formula & case & method & Wiberg bond order from W to Cl & Wiberg bond order from W to oxo & Wiberg bond order from W to hydroxide \\
\hline
[WO₂Cl₂(OH)₂]2- in aqueous media & geometry: distorted octahedral, multiplicity: 1 & ωB97M-V/SMD//B3LYP-D4 with no outer waters & 0.30 & 1.60 & 0.74 \\